Calculated properties

Task: estimate the rev-vdW-DF2 result for SiIN(C(CH3)(NCH3))(CH3) adsorbed on Ru/Si-terminated CsCl-type RuSi(110).
Answer: Si-I bond length within the adsorbate 2.56 Å